According to r2SCAN+rVV10, Cs3Br2Cl [No. 71] has a m_h* along b of 0.87 m₀, a m_h* along a of 23 m₀ and a m*_h,∥c of 36 m₀.
At the r2SCAN+rVV10 level, Ba4Se3S [No. 65] shows a m_h* along a of 0.81 m₀, a m_h* along b of 0.86 m₀ and a m*_h,∥c of 0.88 m₀.